DFT results

Formula & System & Theory & Remark & Result \\
\hline
V_O–F complex near the Si(001)/HfO2 interface & located 1.1 Å into the amorphous HfO2 film from interface 1, the upper (001) silicon surface & HSE06 & one site in one model; includes a wider rearrangement of the stack; not checked against measurements & fluorine binding energy (positive when bound, relative to the free atom) for a charge-conserving reaction at q = 0 4.20 eV; F detachment energy to a free atom (electron chemical potential at the Si conduction band bottom, positive if bound) 5.06 eV \\
oxygen vacancy with an added fluorine atom near the interface of amorphous Al2O3 deposited on β-Ga2O3(-201) & 0.7 angstroms inside the Al2O3 (amorphous) from interface 2 & HSE06 & one site in one model; not checked against measurements & fluorine binding energy (positive when bound, relative to the free atom) for a charge-conserving reaction at q = +1 6.23 eV; binding energy (positive if bound) relative to a free F atom (Fermi level at the CBM of β-Ga2O3) 5.73 eV \\
O-site N with added F close to the a-SiO2/a-InGaZnO4 interface & 3.0 angstroms inside the InGaZnO4 (amorphous) from interface 1 & HSE06 & one site in one model; its depth differs with its charge; not checked against measurements & fluorine binding energy (positive when bound, relative to the free atom) for a charge-conserving reaction at q = -1 2.11 eV \\
oxygen vacancy with incorporated fluorine near the interface between amorphous Al2O3 and the amorphous SiO2 beneath it & 2.6 angstroms inside the Al2O3 (amorphous) from interface 1 & r2SCAN & one site in one model; not checked against measurements & fluorine binding energy (positive when bound, relative to the free atom) for a charge-conserving reaction at q = +1 6.85 eV; fluorine binding energy (positive when bound, relative to the free atom) for a charge-conserving reaction at q = 0 5.87 eV; energy gain on capture of a free F atom (positive if bound), Fermi level at the centre of the a-Al2O3 gap 6.85 eV \\
O vacancy with added F near the interface of SiO2 on the polar faces of GaN & GaN(0001)/a-SiO2, Ga face, interface 1, distance 1.2 Å into a-SiO2 & r2SCAN & one site in one model; not checked against measurements & fluorine binding energy (positive when bound, relative to the free atom) for a charge-conserving reaction at q = +1 6.69 eV; fluorine binding energy (positive when bound, relative to the free atom) for a charge-conserving reaction at q = 0 5.71 eV; E_b vs. free F atom (E_F = E_V of GaN, positive when bound) 4.76 eV; F binding energy E_b (free-atom reference, positive if bound, E_F at GaN midgap) 5.94 eV; F removal energy referenced to the free atom at E_F = E_v + E_g of GaN (positive if bound) 5.73 eV \\
Ga-site Sn with added F close to the a-HfO2/a-InGaZnO4 interface & 6.2 angstroms inside the InGaZnO4 (amorphous) from interface 1 & r2SCAN & one site in one model; not checked against measurements & detachment energy of fluorine as a free atom when the Fermi level lies at the valence band edge of amorphous InGaZnO4 2.08 eV; energy gain on capture of a free F atom (positive if bound), Fermi level at the centre of the a-InGaZnO4 gap 2.83 eV; binding energy of F relative to a free F atom (positive if bound), Fermi level at the CBM of amorphous InGaZnO4 3.59 eV \\